{"formula": "SrSn4", "sg": "Cmcm", "case": "(110) surface, 13.7 Å film", "xc": "r²SCAN", "mean nearest-neighbor separation [Å]": 3.107, "extent of the slab's atomic coordinates along the surface normal [Å]": 12.08, "separation of the closest pair of atoms [Å]": 2.863}